Computed values

formula  symmetry  system  functional  remark  result
pristine Cu2O (111) facet  -  C atom (in CH3AlCl; bonded to 3 H and Al) of reacted AlMe2Cl (split into CH3AlCl (on Cu and O) and CH3O (with O from the slab, with no bond to the surface)), coverage 0.81 per nm²  HSE06 ΔSCF on r²SCAN+rVV10 geometries  not checked against measurements; another termination may be more stable; the surface is metastable, as it has a lower form; other products may be lower  C 1s core-level shift (CLS) referenced to C coordinated by 3 H and Al in the free AlMe2Cl molecule -0.80 eV
(0001)-oriented β-Si3N4 with surface concentrations of 6.0 × 10¹⁴ NH2/cm² and 6.0 × 10¹⁴ NH/cm²  -  C atom (in a molecule with no bond to the surface; bonded to H and 2 C; one of 5 alike) of intact adsorbed SiPh(OMe)3, coverage 0.67 per nm²  HSE06 ΔSCF on r²SCAN+rVV10 geometries  not checked against measurements; less sure, as electrons probably drifted into a level that the hole pulls down  core-level C 1s binding-energy shift (relative to C bonded to H and 2 C in gaseous SiPh(OMe)3, a mean over 5 such atoms) -0.72 eV
α-cristobalite SiO2(101) with 4.9 single silanols per nm²  -  C atom (in C3H9O4Si; bonded to 2 H, O and C) of the adsorbed product of the step O-SiHMe(OEt)* + O3 → O-SiMe(OEt)(OOOH)* (earlier: SiHMe(OEt)2 binds at O-H and loses OEt as EtOH), coverage 0.61 per nm²  r²SCAN ΔSCF on r²SCAN+rVV10 geometries  not checked against measurements; the product may have lower forms  core-level C 1s binding-energy shift (relative to C bonded to 2 H, O and C in gaseous SiHMe(OEt)2) 0.25 eV; initial-state part of the C 1s shift (relative to C bonded to 2 H, O and C in gaseous SiHMe(OEt)2) 0.81 eV; final-state (screening) part of the C 1s shift (relative to C bonded to 2 H, O and C in gaseous SiHMe(OEt)2) -0.56 eV
4H-silicon carbide  #186  pair made of a S dopant on a C site and a Ti dopant on a Si site, 4H polytype, charge +2, on the C site with 4 Si at 1.89 Å and the Si site with 4 C at 1.88 to 1.89 Å, atom: C with 3 Si at 1.85 to 1.89 Å and 1 Ti at 1.97 Å, 2.0 Å from the defect  r²SCAN ΔSCF  such values missed their lab check  C 1s BE shift referenced to the same crystallographic site in the pristine host 0.25 eV; C 1s binding energy minus its site-averaged value in the defect-free lattice 0.22 eV; initial-state component of the carbon 1s XPS chemical shift, referenced to the same crystallographic site in the defect-free host 0.47 eV; final-state relaxation contribution to the C 1s BE shift from the perfect-lattice value at the same site -0.22 eV
ZrO2(-111) (monoclinic, hydroxylated, bridging OH at 4.5 nm⁻²)  -  C atom (bonded to 3 H and N; the lower in binding energy of 2 such) of intact adsorbed 1,3-dimethylimidazol-2-ylidene, coverage 0.75 per nm²  r²SCAN ΔSCF on r²SCAN+rVV10 geometries  not checked against measurements; a bond of the surface opens  core-level C 1s binding-energy shift (relative to C bonded to 3 H and N in gaseous IMe) -0.85 eV; initial-state part of the C 1s shift (relative to C bonded to 3 H and N in gaseous IMe) 0.39 eV; final-state (screening) part of the C 1s shift (relative to C bonded to 3 H and N in gaseous IMe) -1.24 eV
amorphous HfO2 with a surface fluorine density of 6.7 nm⁻²  -  C atom (bonded to 3 H and Al; C-Al 1.93 Å) of intact adsorbed AlMe2Cl, coverage 0.84 per nm²  r²SCAN ΔSCF on r²SCAN+rVV10 geometries  not checked against measurements; one small patch, and a learned potential made the glass; the surface is metastable, as it has a lower form  C 1s core-level shift (CLS) referenced to C coordinated by 3 H and Al in the free AlMe2Cl molecule -1.64 eV; initial-state contribution to the C 1s core-level shift relative to C bonded to 3 H and Al in gaseous AlMe2Cl -0.52 eV; ΔBE_final(C 1s) vs. gas-phase AlMe2Cl, C with 3 H and Al neighbours -1.12 eV
bare Ta(110) slab  -  C atom (in C5H5; bonded to H and 2 C, and to 2 Ta of the surface; one of 4 alike) of the adsorbed product of the step RuCp2 → Ru(C5H5)* + C5H5*, coverage 0.81 per nm²  r²SCAN ΔSCF on r²SCAN+rVV10 geometries  not checked against measurements; the product may have lower forms  E_B(C 1s) + Φ(adsorbate-free surface) − E_B(C 1s, C bonded to H, 2 C and Ru in RuCp2 gas) -1.13 eV; initial-state part of the C 1s shift (relative to C bonded to H, 2 C and Ru in gaseous RuCp2, after adding the adsorbate-free surface's work function) 1.42 eV; final-state (screening) part of the C 1s shift (relative to C bonded to H, 2 C and Ru in gaseous RuCp2, after adding the adsorbate-free surface's work function) -2.55 eV
F-terminated Si(100)-(2×1) (one F per dimer atom)  -  C atom (bonded to 3 H and N; C-N 1.44 Å; one of 6 alike) of intact adsorbed Zr(NMe2)4, coverage 0.85 per nm²  HSE06 ΔSCF on r²SCAN+rVV10 geometries  not checked against measurements; at best metastable, as a reacted form is lower  ΔE_B C 1s relative to Zr(NMe2)4 in the gas phase, C with 3 H and N neighbours, averaged over 8 atoms 0.62 eV
clean C54-TiSi2(001)  -  C atom (bonded to 2 H and O, and to Si of the surface) of intact adsorbed HCHO, coverage 0.64 per nm²  PBEsol ΔSCF on r²SCAN+rVV10 geometries  not checked against measurements; the thin slab distorts; the surface is metastable, as it has a lower form  C 1s CLS (reference: C bonded to 2 H and O in HCHO gas, WF of the adsorbate-free surface added) -5.10 eV
SiO2 on (1-100) 4H-SiC  -  C atom (bonded to 1 O at 1.52 Å and 3 Si at 1.89 to 1.93 Å; 2.1 Å from the defect's centre; 0.3 Å into the 4H-SiC from the interface) at interstitial H (charge +1; 1.3 Å into the amorphous SiO2 from the interface) in a stack  r²SCAN ΔSCF on HSE06 geometries  atoms' shifts narrowly missed their lab check; one small model of the interface  C 1s chemical shift relative to the same atom in the absence of the defect 1.17 eV
Si0.5Ge0.5(100)-p(2×2) (clean, asymmetric-dimer model)  -  C atom (bonded to 3 F and C; one of 2 alike) of intact adsorbed hexafluoroacetylacetone (enol), coverage 0.82 per nm²  r²SCAN ΔSCF on r²SCAN+rVV10 geometries  not checked against measurements; one random arrangement of the alloy; less sure, as electrons probably drifted into a level that the hole pulls down  core-level shift of C 1s with respect to the C bonded to 3 F and C in gaseous hexafluoroacetylacetone, averaged over 2 such atoms -2.11 eV; final-state (screening) part of the C 1s shift (relative to C bonded to 3 F and C in gaseous Hhfac, a mean over 2 such atoms) -1.70 eV
TiN(111), with a full layer of NH in the places of the next N  -  C atom (in C4H10AlO; bonded to 3 H and Al) of the adsorbed product of the step N-H* + AlMe2(OiPr) → N-AlMe(OiPr)* + CH4, coverage 1.08 per nm²  PBEsol ΔSCF on r²SCAN+rVV10 geometries  not checked against measurements; an idealized termination; the product may have lower forms; the hole is probably overscreened in this small cell  C 1s CLS (reference: C bonded to 3 H and Al in gas-phase Al(CH3)2(OiPr), work function φ of the adsorbate-free surface added) -2.89 eV
hydroxylated α-Al2O3(0001) slab carrying 15.3 bridging OH groups per square nanometer of surface  -  C atom (in a molecule with no bond to the surface; bonded to 4 C; C-C 1.53 to 1.54 Å) of intact adsorbed 2,2,6,6-tetramethyl-3,5-heptanedione (enol), coverage 0.73 per nm²  r²SCAN ΔSCF on r²SCAN+rVV10 geometries  not checked against measurements  core-level C 1s binding-energy shift (relative to C bonded to 4 C in gaseous Hthd, 1.53, 1.53, 1.54 and 1.54 Å from its heavy neighbours) -0.49 eV; initial-state part of the C 1s shift (relative to C bonded to 4 C in gaseous Hthd, 1.53, 1.53, 1.54 and 1.54 Å from its heavy neighbours) 0.21 eV; final-state (screening) part of the C 1s shift (relative to C bonded to 4 C in gaseous Hthd, 1.53, 1.53, 1.54 and 1.54 Å from its heavy neighbours) -0.70 eV
bare NiSi(010), in the setting Pnma, whose b is the shortest axis  -  C atom (bonded to 3 H and N; one of 8 alike) of intact adsorbed Sn(NMe2)4, coverage 0.44 per nm²  PBEsol ΔSCF on r²SCAN+rVV10 geometries  not checked against measurements; the thin slab distorts; the surface is metastable, as it has a lower form; at best metastable, as a reacted form is lower; a charge-transfer final state, so the main line may lie higher  vacuum-referenced C 1s binding-energy shift (using the adsorbate-free surface work function) relative to C bonded to 3 H and N in gaseous Sn(NMe2)4 -1.00 eV
bare Al(111) slab  -  C atom (in CO; bonded to O, and to Al of the surface) of reacted CO2 (split into O (on Al) and CO (on Al)), coverage 0.91 per nm²  r²SCAN ΔSCF on r²SCAN+rVV10 geometries  not checked against measurements; other products may be lower  E_B(C 1s) + Φ(adsorbate-free surface) − E_B(C 1s of C bonded to 2 O in gas-phase CO2) -7.74 eV; carbon 1s chemical shift (initial-state part, relative to carbon bonded to 2 O in CO2 vapour, after adding the work function of the surface without adsorbates) -1.62 eV; final-state (FS) term of the C 1s CLS (ref. C bound to 2 O in CO2 gas, adsorbate-free surface WF added) -6.12 eV
zinc-blende gallium arsenide  -  pair made of a C dopant on an As site and a Ga antisite on the As site, charge -1, atom: C with 4 Ga at 2.00 to 2.07 Å, part of the defect  PBEsol ΔSCF on r²SCAN geometries  such values missed their lab check; one k-point can split like atoms by about 0.3 eV; less sure, as charge may have moved towards the hole  C 1s core-level shift with respect to C_As in the -1 charge state 0.09 eV
bare W(110)  -  C atom (bonded to 3 H and Al, and to W of the surface) of intact adsorbed AlMe2Cl, coverage 0.88 per nm²  RPBE ΔSCF on r²SCAN+rVV10 geometries  not checked against measurements; at best metastable, as a reacted form is lower  ΔBE(C 1s) vs. C bonded to 3 H and Al in AlMe2Cl(g) (adsorbate-free surface work function added) -1.79 eV
hydroxylated rutile SnO2(110), with 4.7 terminal OH and 4.7 bridging OH per nm²  -  C atom (in CH3O3S; bonded to 3 H and S) of the adsorbed product of the step OH* + MeSO3H → O3SMe* + H2O, coverage 0.78 per nm²  HSE06 ΔSCF on r²SCAN+rVV10 geometries  not checked against measurements; the product may have lower forms  C 1s core-electron binding energy shift (ΔCEBE) from C attached to 3 H and one S in gaseous MsOH -1.44 eV
OH/H-terminated Ge(100)-(2×1) (one of each per dimer, all OH on the same side of the dimer row)  -  C atom (in C4H10AlO; bonded to 3 H and C; one of 2 alike) of the adsorbed product of the step O-H* + AlMe2(OiPr) → O-AlMe(OiPr)* + CH4, coverage 0.78 per nm²  r²SCAN ΔSCF on r²SCAN+rVV10 geometries  not checked against measurements; the product may have lower forms  C 1s binding energy shift relative to C bonded to 3 H and C in gas-phase AlMe2(OiPr) -1.15 eV; initial-state part of the C 1s shift (relative to C bonded to 3 H and C in gaseous AlMe2(OiPr)) 0.06 eV; final-state (screening) contribution to the C 1s core-level binding-energy shift relative to C bonded to 3 H and C in gaseous AlMe2(OiPr) -1.21 eV
amorphous InGaZnO4 with 6.9 OH per nm²  -  C atom (in C6H18N3Ti; bonded to 3 H and N; one of 6 alike) of the adsorbed product of the step O-H* + Ti(NMe2)4 → O-Ti(NMe2)3* + HNMe2, coverage 0.86 per nm²  PBEsol ΔSCF on r²SCAN+rVV10 geometries  not checked against measurements; one small patch, and a learned potential made the glass; the surface is metastable, as it has a lower form; the product may have lower forms  core-level C 1s binding-energy shift relative to C bonded to 3 H and N in gaseous Ti(NMe2)4, a mean over 8 such atoms -0.64 eV
pristine RuAl (110) facet  -  C atom (bonded to 2 H and 2 C; one of 2 alike) of intact adsorbed (benzene)(1,3-cyclohexadiene)ruthenium, coverage 1.00 per nm²  r²SCAN ΔSCF on r²SCAN+rVV10 geometries  not checked against measurements; partly dissociated, with a bond stretched by over 18%; at best metastable, as a reacted form is lower  core-level C 1s binding-energy shift (relative to C bonded to 2 H and 2 C in gaseous Ru(C6H6)(chd), after adding the adsorbate-free surface's work function) -0.57 eV; initial-state part of the C 1s shift (relative to C bonded to 2 H and 2 C in gaseous Ru(C6H6)(chd), after adding the adsorbate-free surface's work function) 1.45 eV; final-state (screening) part of the C 1s shift (relative to C bonded to 2 H and 2 C in gaseous Ru(C6H6)(chd), after adding the adsorbate-free surface's work function) -2.02 eV
bare Mo(110) slab  -  C atom (in C8H13Pt; bonded to H and 2 C, and to 2 Mo of the surface) of the adsorbed product of the step Pt(MeCp)Me3 → Pt(MeCp)Me2* + Me*, coverage 0.89 per nm²  PBEsol ΔSCF on r²SCAN+rVV10 geometries  not checked against measurements; the product may have lower forms  core-level C 1s binding-energy shift (relative to C bonded to H, 2 C and Pt in gaseous Pt(MeCp)Me3, C-C 1.43 Å, C-Pt 2.33 Å, after adding the adsorbate-free surface's work function) -1.06 eV
hydroxylated wurtzite ZnO(10-10), with 3.0 terminal OH, 3.0 bridging OH and 3.0 H2O per nm²  -  C atom (in C6H18N3Zr; bonded to 3 H and N; one of 6 alike) of the adsorbed product of the step O-H* + Zr(NMe2)4 → O-Zr(NMe2)3* + HNMe2, coverage 0.75 per nm²  r²SCAN ΔSCF on r²SCAN+rVV10 geometries  not checked against measurements; the product may have lower forms  ΔE_B C 1s relative to Zr(NMe2)4 in the gas phase, C with 3 H and N neighbours, averaged over 8 atoms -0.94 eV; initial-state part of the C 1s shift (relative to C bonded to 3 H and N in gaseous Zr(NMe2)4, a mean over 8 such atoms) -0.08 eV; ΔE_FS(C 1s) relative to C bonded to 3 H and N in gaseous Zr(NMe2)4, averaged over 8 such atoms -0.86 eV
uncovered, distorted (100) face of TaN in its cubic phase  -  C atom (bonded to 3 H and C; one of 4 alike) of intact adsorbed SiH3(NiPr2), coverage 0.65 per nm²  PBEsol ΔSCF on r²SCAN+rVV10 geometries  not checked against measurements; the thin slab distorts; the surface is metastable, as it has a lower form; the slab is probably too thin, so it may be 0.4 eV off; at best metastable, as a reacted form is lower; the hole is probably overscreened in this small cell  C 1s CLS (reference: C bonded to 3 H and C in SiH3(NiPr2) gas, adsorbate-free surface WF added) -1.35 eV